{"formula": "LaScO3", "sg": "R3c", "xc": "DFT (r2SCAN)", "remark": "doubtful: the cell and its end members may not have kept one structure", "energy of mixing from La2O3 and Sc2O3 in the R-3c structure [meV/atom]": -81.06}